DFT results

formula; symmetry; case; method; remark; dilatation at 60% applied strain in tension [%]
cubic NbN; Fm-3m; constant hydrostatic P = −2 GPa, tension ∥ [111], other σ_ij relaxed, σ and ε referenced to the state under P alone; r2SCAN; in r2SCAN the structure is unstable, or nearly so, even before it's strained; 32.1